We ran HSE06@PBE on an ordered Ge0.5Si0.5O2(110) slab (space group C2221, #20) (t_film = 5.0 Å) and found that its calculated direct band gap is 6.342 eV.

Experiment gives bulk CuInSe2 (chalcopyrite, I-42d) a band gap of 0.98 eV. We ran DFT (PBE) on a chalcopyrite CuInSe2(110) slab (space group I-42d, #122) (t_film = 4.1 Å) and found that its calculated direct band gap is 1.451 eV.

When a KMgAs(11-20) slab (space group P63mc, #186) (t_film = 8.9 Å) is calculated with HSE06@PBE, the calculated direct band gap is 1.270 eV.

When LiSbTe2 (space group P-3m1, #164) is calculated with HSE06 hybrid DFT, the calculated direct band gap is 1.112 eV.

We ran HSE06 hybrid DFT on the (11-20) surface of Sn2GeSi (space group R3m) (8.6 Å film, hydrogen-capped) and found that its calculated direct band gap is 1.716 eV.

When BiInSe3 (space group R3m, #160) is calculated with PBE0@PBE, the calculated direct band gap is 1.452 eV.

We ran HSE06 hybrid DFT on an ordered K0.5Na0.5H(110) slab (space group P4/mmm, #123) (t_film = 7.7 Å) and found that its calculated direct band gap is 4.017 eV.

As measured, bulk ZnO (P63mc) has a band gap of 3.4 eV (298 K). When a wurtzite ZnO(10-10) slab (t_film = 11.4 Å) is calculated with HSE06@PBE, the calculated direct band gap is 2.503 eV.